First-principles data

At the harmonic transition-state theory on RPBE//rev-vdW-DF2 level, the dissociation of adsorbed CH₃CH₂CH₂C into adsorbed CH₃CH₂CHC and H on the Al/Rh-terminated RhAl(110) surface shows a log10 of the rate constant of the forward reaction in s⁻¹ at 200 °C of 4.8, a log10 of the rate constant of the forward reaction in s⁻¹ at 300 °C of 6.1, a log10 of the rate constant of the forward reaction in s⁻¹ at 400 °C of 7.0 and a log10 of the backward rate constant in site⁻¹ s⁻¹ at 300 °C and unit coverages of 5.2.
At the DD-RSH-CAM level, a gold substitutional on silicon (Au_{Si}) in alpha-quartz O₂Si (remark: this charge state isn't settled) shows a closest gold–oxygen distance, charge state -1 of 1.90 Å, an Au displacement from the ideal lattice site, charge state -1 of 0.01 Å, a closest gold–oxygen distance, charge state -2 of 1.96 Å, an Au displacement from the ideal lattice site, charge state -2 of 0.79 Å, a closest gold–oxygen distance, charge state -3 of 2.02 Å and an Au displacement from the ideal lattice site, charge state -3 of 0.81 Å.
According to PBEsol ΔSCF on r2SCAN+rVV10 geometries, a surface O atom (bonded to 2 Al, and to Si of the adsorbate; 0.3 Å above the adsorbate-free surface's top heavy atom) beside reacted SiH3(NEt2) (split into C4H12NSi (on Al and O) and H (on Al)) on clean α-Al₂O₃(0001) (θ = 0.73 nm⁻²) (remark: its lab check passed, but had no case like this; other products may be lower) has an O 1s binding energy (referenced to the vacuum level of the adsorbate-free surface, calibrated to one measured line) of 536.95 eV and a XPS chemical shift of O 1s from the substrate component of 1.48 eV.
At the HISS level, interstitial O₂ in low-density a-InGaZnO₄ (4.75 g/cm³) (referenced to O₂ gas with the Fermi level at the bottom of the conduction band, in the configuration beside a void that for defect charge 0 is triplet O₂, one oxygen atom bonded to no metal and the other to zinc at 2.45 Å) (remark: a learned potential made the glass; not checked against measurements, and a related check on crystals missed; without dispersion; one site in one model) shows a defect formation energy, q = 0 of -0.04 eV.